monoclinic C2Cl6Zn [P21/c, monoclinic], under 2 GPa pressure by r²SCAN+D3(BJ) (remark: doubtful) → direction-averaged hole mass m_h (harmonic mean) 1.550 mₑ